Simulation summary

Interstitial Fe at the Frank partial of interstitial type in Si [Fd-3m] (Burgers vector 1/3⟨111⟩, line along ⟨110⟩, fault plane (111), core structure: 5/7 ring, with every atom fourfold, one defect per 15.4 Å of line) was studied in HSE06 on r2SCAN geometries (remark: the same calculation in r2SCAN missed its lab check), where its binding energy to the dislocation (positive if they attract, Fermi level 0.19 eV above the valence band) equals 0.51 eV and its binding energy to the dislocation (positive if they attract, Fermi level 0.8 eV above the valence band) equals 0.46 eV.
An O atom (neighbours Ga at 1.80 Å (which has 4 O), Zn at 1.99 Å (4 O), In at 2.16 Å (6 O)) in InGaZnO4 quenched into the amorphous state at 3 K ps⁻¹ (sample 2, generated by quenching, no defect introduced, smeared by 1 eV, energy axis anchored to the peak position measured for ZnO) was studied in LAK with a full core hole on r2SCAN geometries (remark: such values missed their lab check; a learned potential made the glass), where its onset of the O K-edge absorption (where the cross-section reaches 0.25 Mb) equals 532.07 eV, its centroid of the O K-edge absorption (over 528 to 548 eV) equals 538.47 eV, its peak energy of the O K-edge absorption (1st of 3 peaks) equals 533.9 eV, its peak energy of the O K-edge absorption (2nd of 3 peaks) equals 537.7 eV and its peak energy of the O K-edge absorption (3rd of 3 peaks) equals 546.3 eV.
Within transition-state theory on rev-vdW-DF2//r2SCAN+rVV10, H2 adsorbed on a full inhibitor layer of ethanol (bound by EtOH → C2H5O* + ½ H2; 5.9 per nm²) on bare Mo(110) (1.54 nm² cell, gas at 10 Pa) (remark: r2SCAN+rVV10 missed its lab check on layers' densities and losses; the reference surface relaxed to a lower form) is found to have a log10 of the equilibrium fractional coverage by the intact molecule, ignoring reactions (250 °C) of -6.8.
Within PBEsol (partly with r2SCAN force constants) + T-matrix and Boltzmann transport, Al on C's site in 4H-SiC [P63mc] (4H polytype, hexagonal (h) C site, charge -1, no free-carrier scattering, 1e20 defects/cm³) (remark: the same calculation in r2SCAN missed its lab check on dopants that give free carriers; the defect's scattering is probably a little low; from a small supercell, whose images affect the defect strongly) is found to have a mean phonon-defect scattering rate (2 THz) of 0.45 ns⁻¹, a mean phonon-defect scattering rate (3 THz) of 2.8 ns⁻¹, a mean phonon-defect scattering rate (4 THz) of 16 ns⁻¹, a mean phonon-defect scattering rate (6 THz) of 170 ns⁻¹, a mean phonon-defect scattering rate (8 THz) of 180 ns⁻¹ and a mean phonon-defect scattering rate (12 THz) of 130 ns⁻¹.
Within r2SCAN, N on O's site next to Si on Hf's site in monoclinic HfO2 [P21/c] (charge +3, on the O site with 3 Hf at 2.04 to 2.14 Å, atom: Hf with 6 O at 2.02 to 2.20 Å and 1 N at 2.55 Å, 2.2 Å from the defect) is found to have a Bader charge of Hf (ground state) of 2.62 e and a change in the Bader charge of Hf (from the perfect crystal) of -0.03 e.
Within transition-state theory on HSE06-D3(BJ)//r2SCAN+rVV10, the reaction [CHO2]* + MoO2Cl2 → Cl* + [CHO2]MoO2Cl at a full inhibitor layer of HCOOH (bound by HCOOH + OH* → CHO2* + H2O; 4.1 per nm²) on OH-terminated amorphous SiO2 (4.1 OH nm⁻²) (1.45 nm² supercell, gas pressure 10 Pa) (remark: not checked against measurements; an unconfirmed saddle; one patch of a glass that a learned potential made; the slab has a lower form; with estimated vibrations) is found to have a Arrhenius activation energy of the reaction from the adsorbed state (400 °C) of 2.00 eV, a log10 of the rate constant of the reaction from the adsorbed state in s⁻¹ (400 °C) of -2.6, a log10 of the reverse rate constant in s⁻¹ (400 °C) of 3.4 and a log10 of the reaction probability per collision (400 °C) of -12.7.
gaseous Sn(OH)3 was studied in ωB97M-V//PBE0-D3(BJ), where its ground-state spin multiplicity equals 2.
The reaction N-H* + HfCp(NMe2)3 → N-Hf(C5H5)(NMe2)2* + HNMe2 (HfCp(NMe2)3 = (cyclopentadienyl)tris(dimethylamido)hafnium) at a full inhibitor layer of benzotriazole (bound by benzotriazole + NH2* → C6H4N3* + NH3; 3.4 per nm²), less one molecule per cell, on a-Si3N4 slab terminated by NH2 (4.3 nm⁻²) and NH (4.3 nm⁻²) (1.16 nm² supercell, gas pressure 10 Pa) was studied in transition-state theory on HSE06-D3(BJ)//r2SCAN+rVV10 (remark: not checked against measurements; its edge-sharing tetrahedra may be unusually reactive; one patch of a glass that a learned potential made; the slab has a lower form; with estimated vibrations), where its log10 of the net rate per site in s⁻¹, ignoring competing reactions (150 °C) equals -15.3, its log10 of the net rate per site in s⁻¹, ignoring competing reactions (250 °C) equals -13.6 and its log10 of the net rate per site in s⁻¹, ignoring competing reactions (350 °C) equals -12.4.
Within r2SCAN+rVV10 on rev-vdW-DF2 geometries, an ordered monolayer of the sulfonic acid C12H26O3S (R-SO3H → RSO3* + H*, R = dodecyl, H* on a surface anion) on clean (101) facet of anatase-phase TiO2 (molecules packed at 2.58 per nm², 1 to a cell) (remark: this kind of calculation missed its lab check; such changes were mostly too negative) is found to have a change in work function on coating (the step in the vacuum level, with no band bending) of -0.10 eV.
the gas-phase dissociative electron attachment e⁻ + Ta(O)Me → TaO⁻ + CH3 was studied in B2GP-PLYP-D3(BJ)//ωB97X-D3(BJ) (remark: not checked against measurements; spin-contaminated), where its thermochemical threshold energy at 0 K equals 1.88 eV.
Within harmonic transition-state theory on rev-vdW-DF2, the CH3NC(CH3)O* + O* → CH3NC(CH2)O* + OH* step on the (10-11) surface of Ru (remark: this method missed its lab check on barriers; the barrier may be too low, as DFT didn't follow the whole path) is found to have a log10 of the forward rate constant in s⁻¹ (200 °C, per site at unit coverages) of 0.9, a log10 of the forward rate constant in s⁻¹ (300 °C, per site at unit coverages) of 3.0, a log10 of the forward rate constant in s⁻¹ (400 °C, per site at unit coverages) of 4.4 and a log10 of the backward rate constant in s⁻¹ (300 °C, per site at unit coverages) of 5.4.
Within r2SCAN-D4//ωB97X-D3(BJ), gaseous Cu(CO)2 (name: dicarbonylcopper) (remark: not checked against measurements) is found to have a vertical ionization energy of 6.62 eV, an adiabatic ionization energy of 6.62 eV, a vertical electron affinity of 1.02 eV, an adiabatic electron affinity of 1.18 eV and an anion vertical detachment energy of 1.21 eV.
Within r2SCAN+rVV10//rev-vdW-DF2, MoOCl3 adsorbed on Mo/Si-terminated tetragonal MoSi2(110) (remark: the same calculation in rev-vdW-DF2 missed its lab check) is found to have an adsorption energy (negative if bound) of -4.69 eV and a formation energy (against Mo(s), HCl(g), H2O(g) and H2(g)) of -5.16 eV.
LuAuAl [P-62m, hexagonal] (r2SCAN-relaxed structure) was studied in HSE06 + Boltzmann transport with a constant mean free path (remark: not checked against measurements), where its transverse orbital magnetoresistance Δρ/ρ (averaged over three axes, with field times mean free path at 100 T nm) equals 1.9 %, its transverse orbital magnetoresistance Δρ/ρ (averaged over three axes, with field times mean free path at 1000 T nm) equals 39 %, its longitudinal orbital magnetoresistance Δρ/ρ (averaged over three axes, with field times mean free path at 100 T nm) equals 0.74 % and its longitudinal orbital magnetoresistance Δρ/ρ (averaged over three axes, with field times mean free path at 1000 T nm) equals 12 %.
Hf0.5Zr0.5O2:Y (Pca2₁, 6.25% cation-site substitution, 1.56% of O sites vacant for charge balance) (epitaxial constraint: polar phase (111), biaxial strain 0%, orientation of lowest energy for this phase, 1 SQS, Hf15Zr15Y2O63) was studied in PBEsol (remark: not checked against measurements), where its shortest edge of the pseudocubic cell equals 5.052 Å, its middle edge of the pseudocubic cell equals 5.091 Å and its longest edge of the pseudocubic cell equals 5.247 Å.